r2SCAN gives MgCrB₄ (P6/mmm) a maximum local magnetic moment of 2.27 μ_B, a magnetization of 0.00 T, an absolute spin polarisation at the Fermi level of 0.0 % and an energy by which FM order is favored over the best competing order of -87 meV per magnetic atom.